We ran r²SCAN with HSE06 band edges on La replacing Ba (La_{Ba}) in BaSr2GaO4F [I4/mcm, no. 140] (optimal growth conditions for forming the defect) (remark: further charges may be stable) and found that its ΔE_f(q = +1) with the Fermi energy at the VBM is -2.75 eV and its ΔE_f(q = -1) with the Fermi energy at the VBM is 7.37 eV.
We ran r²SCAN with HSE06 band edges on La replacing Ba (La_{Ba}) in BaGeTeO6 [P312, no. 149] (optimal growth conditions for forming the defect) and found that its ΔE_f(q = +1) with the Fermi energy at the VBM is -2.60 eV and its ΔE_f(q = -1) with the Fermi energy at the VBM is 6.21 eV.
We ran r²SCAN+rVV10 with HSE06 band edges on S on O's site in C6H5K2NaO7 [P-1] (site 2i at 0.41 0.09 0.2, in equilibrium with the phases into which the crystal would decompose) (remark: further charges may be stable) and found that its ΔE_f(q = +2) with the Fermi energy at the VBM is -0.25 eV and its ΔE_f(q = +1) with the Fermi energy at the VBM is -0.03 eV.
When Cl replacing O (Cl_{O}) in alpha-PbO2-type germanium dioxide (optimal growth conditions for forming the defect) is calculated with r²SCAN with HSE06 band edges (remark: further charges may be stable), the ΔE_f(q = +1) with the Fermi energy at the VBM is 0.64 eV.
When N replacing O (N_{O}) in α-boron suboxide (optimal growth conditions for forming the defect) is calculated with r²SCAN with HSE06 band edges (remark: further charges may be stable), the ΔE_f(q = 0) with the Fermi energy at the VBM is 0.23 eV.
When La on Ba's site in BaAu2O4 [I41/a] (in equilibrium with the phases into which the crystal would decompose) is calculated with r²SCAN with HSE06 band edges (remark: further charges may be stable), the ΔE_f(q = +1) with the Fermi energy at the VBM is -0.84 eV.
When O on F's site in BaGa(BO3)F2 [P63/m] (in the growth that favours it most) is calculated with r²SCAN with HSE06 band edges, the ΔE_f(q = +2) with the Fermi energy at the VBM is -0.44 eV.
When the O self-interstitial (O_{i}) in octalithium plumbate [R-3, no. 148] (optimal growth conditions for forming the defect) is calculated with r²SCAN with HSE06 band edges, the ΔE_f(q = +2) with the Fermi energy at the VBM is 0.66 eV.
When the O self-interstitial (O_{i}) in YSc3O6 [Ia-3, no. 206] (optimal growth conditions for forming the defect) is calculated with r²SCAN with HSE06 band edges, the ΔE_f(q = +2) with the Fermi energy at the VBM is 1.07 eV.
When W vacancy in Zr2WO4(PO4)2 [Pbcn] (in the growth that favours it most) is calculated with r²SCAN with HSE06 band edges, the ΔE_f(q = +1) with the Fermi energy at the VBM is 4.62 eV, the ΔE_f(q = -1) with the Fermi energy at the VBM is 10.10 eV and the ΔE_f(q = -2) with the Fermi energy at the VBM is 13.73 eV.
We ran r²SCAN with HSE06 band edges on a La-on-Ba antisite defect (La_{Ba}) in Ba2LaSbO6 [R-3, no. 148] (optimal growth conditions for forming the defect) (remark: further charges may be stable) and found that its ΔE_f(q = +1) with the Fermi energy at the VBM is -2.24 eV and its ΔE_f(q = -1) with the Fermi energy at the VBM is 6.41 eV.
We ran r²SCAN with HSE06 band edges on the Re vacancy (V_{Re}) in LiBa2ReN4 [P21/m, no. 11] (optimal growth conditions for forming the defect) and found that its ΔE_f(q = +2) with the Fermi energy at the VBM is -0.45 eV and its ΔE_f(q = +1) with the Fermi energy at the VBM is 0.97 eV.
We ran r²SCAN+rVV10 with HSE06 band edges on Sb replacing Sn (Sb_{Sn}) in TiSnO3 [P21/m, no. 11] (optimal growth conditions for forming the defect) (remark: further charges may be stable) and found that its ΔE_f(q = +1) with the Fermi energy at the VBM is -0.63 eV.
We ran r²SCAN+rVV10 with HSE06 band edges on Cl replacing O (Cl_{O}) in C20H14N2O8 [P-1, no. 2] (Wyckoff 2i, x = 0.01, y = 0.84, z = 0.11, at equilibrium with the decomposition phases) (remark: further charges may be stable) and found that its ΔE_f(q = +1) with the Fermi energy at the VBM is -0.13 eV.
We ran r²SCAN with HSE06 band edges on W replacing Ta (W_{Ta}) in barium metatantalate [P-31m, no. 162] (optimal growth conditions for forming the defect) and found that its ΔE_f(q = +1) with the Fermi energy at the VBM is -3.01 eV, its ΔE_f(q = 0) with the Fermi energy at the VBM is 0.97 eV, its ΔE_f(q = -1) with the Fermi energy at the VBM is 5.42 eV, its ΔE_f(q = -2) with the Fermi energy at the VBM is 10.68 eV and its ΔE_f(q = -3) with the Fermi energy at the VBM is 16.58 eV.
We ran r²SCAN+rVV10 with HSE06 band edges on Cl replacing F (Cl_{F}) in C13H8AgF3N2O3S2 [P-1, no. 2] (Wyckoff 2i, x = 0.33, y = 0.92, z = 0.91, at equilibrium with the decomposition phases) and found that its ΔE_f(q = 0) with the Fermi energy at the VBM is 0.58 eV.